## PtTe in R-3m, no. 166, neutral native Te interstitial, tellurium-rich, 28 atoms/cell
GGA-PBEsol results
defect formation energy: 1.26 eV

## D03 AlCu3, neutral Al antisite on the Cu site (next to 8 Cu), aluminum-rich, 32 atoms/cell
GGA-PBE results
defect formation energy: -0.50 eV

## ScAlCTe in R3m, neutral H interstitial, 28-atom cell, from the pure elements
GGA-PBEsol results
defect formation energy: -0.44 eV

## MgSn3O4 in I4mm, neutral O vacancy, 32-atom cell, from the pure elements
rev-vdW-DF2 results
defect formation energy: 4.53 eV

## gray tin (Sn), neutral single vacancy, 32-atom supercell, referenced to the pure elements
PBE+U results
remark: doubtful: it includes the strain energy of another functional's geometry
defect formation energy: 1.95 eV
experiment: Sn (I41/amd): vacancy formation energy 0.51 eV (assignment to single vacancy uncertain)

## NbTaC in P3m1, no. 156, neutral native Ta interstitial, 27-atom supercell, referenced to the pure elements
GGA-PBEsol results
defect formation energy: 6.96 eV

## ordered Hf0.5Zr0.25Ti0.25O2 in Pm, no. 6, neutral O-site vacancy (next to 1 Hf and 2 Zr), 24-atom supercell, referenced to the pure elements
r²SCAN+D3(BJ)-ATM results
remark: doubtful: it includes the strain energy of another functional's geometry
defect formation energy: 6.20 eV

## ordered In0.75Ga0.25Se in P3m1, no. 156, neutral Se-site vacancy (site 2 of 4), 32-atom supercell, referenced to the pure elements
SevenNet-l3i5+D3(BJ) (machine-learned potential) results
defect formation energy: 2.01 eV

## TaW2N3 in P-6m2, neutral Ta-on-W antisite, 24-atom cell, from the pure elements
r2SCAN meta-GGA results
remark: doubtful: it includes the strain energy of another functional's geometry
defect formation energy: -2.55 eV

## Sc2AlGaN4 in P4/mmm, neutral Al-on-Ga antisite, 32-atom cell, from the pure elements
GGA-PBE results
defect formation energy: -2.04 eV

## NiZr2 in I4/mcm, no. 140, neutral Ni-site vacancy, nickel-rich, 24 atoms/cell
DFT-LDA results
defect formation energy: 2.05 eV

## PdSeS in P2_1/c, no. 14, neutral Se-site vacancy, 24-atom supercell, referenced to the pure elements
PET-OMAD-S (machine-learned potential) results
defect formation energy: 1.86 eV